{"formula": "MgGa2SnAs4", "sg": "I-42m, #121", "xc": "r2SCAN meta-GGA", "cell volume per atom [Å^3/atom]": 25.1}
{"formula": "MoCo5", "sg": "P-62m", "xc": "EAM (force field)", "bulk modulus [GPa]": 170}
{"formula": "arsenic trioxide (As2O3)", "sg": "P31c, #159", "case": "under 7.5 GPa", "xc": "DFT (PBEsol)", "calculated lowest direct bandgap [eV]": 2.172, "experimental value": "As2O3 (monoclinic, P21/c) at ambient pressure: band gap = 4.0 eV"}
{"formula": "SrMn2Cl6", "sg": "P-31m, #162", "xc": "r2SCAN meta-GGA", "ΔH_f [eV atom⁻¹]": -2.03}